Computed values

PBEsol predicts that Al_3 cluster on the clean RuO2(110) surface (remark: the slab's magnetism may be an artefact; the same calculation in r2SCAN+rVV10 missed its lab check; reactions weren't searched for, so a lower one may exist) has an energy difference E(surface bonds broken) − E(lowest intact form) of -2.79 eV.

r2SCAN+rVV10 gives W_4 supported on α-cristobalite SiO2(101) with Si-CH3 groups at a coverage of 4.9 nm⁻² (remark: this method missed its lab check; reactions weren't searched for, so a lower one may exist) an energy difference E(surface bonds broken) − E(lowest intact form) of -1.50 eV.

r2SCAN+rVV10 predicts that a 5-atom Sb cluster on Si(100)-(2×1), with one H on each dimer atom (remark: this method missed its lab check; reactions weren't searched for, so a lower one may exist) has an energy difference E(surface bonds broken) − E(lowest intact form) of -0.05 eV.